Calculated properties

Q: What does CCSD(T)//ωB97X-D3(BJ) give for the removal of NH2 from gaseous CoF2(NH2) to leave CoF2 (remark: not checked against measurements)?
A: The bond dissociation energy at 0 K is 1.72 eV.

Q: What does r²SCAN+rVV10 give for zb-AlN with 2.08% of the cation sites and 2.08% of the N sites left vacant for charge compensation (stress-free, Al47N47 cell)?
A: The mean Bader charge of Al is 2.49 e and the mean Bader charge of N is -2.49 e.